Computed values

When BiInNi2 (space group No. 99) (at 16 GPa) is calculated with PBE, the density of states within about 0.2 eV of the Fermi level is 0.375 states/eV per atom and the mean Fermi velocity is 5.854 10⁵ m/s. When CsMg8Y (space group No. 12) is calculated with r2SCAN, the density of states within about 0.2 eV of the Fermi level is 0.760 states/eV per atom. When BiFe2O6Ti (space group No. 146) (+1.6% uniaxial strain parallel to [1-100]) is calculated with PBEsol (remark: not the ground state), the density of states within about 0.2 eV of the Fermi level is 0.572 states/eV per atom, the spin polarisation near the Fermi level is -99.33 %, the largest spin moment on one atom is 3.490 μB, the energy relative to the unstrained cell is 1.321 meV/atom and the uniaxial stress, positive in tension is 2.350 GPa. When Co2Ge2Y (space group No. 139) is calculated with MS2, the density of states within about 0.2 eV of the Fermi level is 0.351 states/eV per atom. When AgCoO2 (space group P4/mmm) (at 8 GPa) is calculated with SCAN (remark: not the ground state), the density of states within about 0.2 eV of the Fermi level is 0.361 states/eV per atom, the mean Fermi velocity is 5.609 10⁵ m/s, the spin polarisation near the Fermi level is -21.29 % and the largest spin moment on one atom is 2.661 μB. When TaNbC2 (space group P4/mmm) (+1.5% uniaxial strain along [110], other dimensions held) is calculated with r2SCAN, the density of states within about 0.2 eV of the Fermi level is 0.328 states/eV per atom, the mean Fermi velocity is 8.877 10⁵ m/s, the energy relative to the unstrained cell is 4.448 meV/atom and the uniaxial stress, positive in tension is 8.741 GPa. We ran SCAN on CsCl-type RuZr and found that its density of states within about 0.2 eV of the Fermi level is 0.242 states/eV per atom and its mean Fermi velocity is 7.629 10⁵ m/s. We ran PBE on Co6TaTi (space group No. 123) (-1.5% uniaxial strain parallel to [100]) and found that its density of states within about 0.2 eV of the Fermi level is 1.089 states/eV per atom. When Fe3Pd4Pt (space group No. 139) (lattice fixed to that of Fe3Co4Pt) is calculated with LDA, the density of states within about 0.2 eV of the Fermi level is 1.215 states/eV per atom, the spin polarisation near the Fermi level is -31.46 % and the largest spin moment on one atom is 2.630 μB. When MnP-type PdSi is calculated with PBEsol, the density of states within about 0.2 eV of the Fermi level is 0.239 states/eV per atom. We ran r2SCAN on O4PdPr2 (space group No. 139) and found that its density of states within about 0.2 eV of the Fermi level is 0.249 states/eV per atom. We ran PBEsol on CHf2N (space group No. 123) ((001) in-plane biaxial strain of -1.6%) and found that its density of states within about 0.2 eV of the Fermi level is 0.214 states/eV per atom, its mean Fermi velocity is 9.112 10⁵ m/s and its mean in-plane stress, positive in tension is -11.86 GPa. We ran LDA on Ga4C (space group P-43m) and found that its density of states within about 0.2 eV of the Fermi level is 0.310 states/eV per atom. When CsCl-type AlCo is calculated with PBE, the density of states within about 0.2 eV of the Fermi level is 0.429 states/eV per atom, the shear modulus (Hill average) is 108.9 GPa, the Young's modulus (Hill average) is 272.2 GPa, the elastic constant C11 is 278.9 GPa, the elastic constant C12 is 132.4 GPa and the elastic constant C44 is 142.1 GPa. In the lab, it shows a Young's modulus of 294 GPa (B2). We ran AM05 on CK6Se (space group No. 187) (remark: doubtful) and found that its density of states within about 0.2 eV of the Fermi level is 0.437 states/eV per atom. When AuIrMn6 (space group No. 187) is calculated with r2SCAN (remark: doubtful), the density of states within about 0.2 eV of the Fermi level is 0.491 states/eV per atom.